Simulation summary

formula	symmetry	case	method	calculated lowest direct band-gap energy E_dir [eV]
monoclinic InScS3	No. 11	ε_[010] = +1.5%, uniaxial	DD-RSH-CAM	3.409
CsKCa2P2	P4mm	-	HSE06	2.451
orthorhombic ZrGeO4	No. 65	under an applied pressure of 4 GPa	r2SCAN	2.016
rhombohedral MgPdF6	No. 148	-	mBJ	3.655
tetragonal Mg2NF	No. 141	-	HSE06	3.650
Zn3NCl2I	Pm	-	HSE06	2.596
tetragonal AlGaBaSe4	No. 125	+1.5% biaxial strain parallel to (001)	rVV10	1.944
orthorhombic CN	No. 58	+0.5% biaxial strain parallel to (010)	r2SCAN	4.811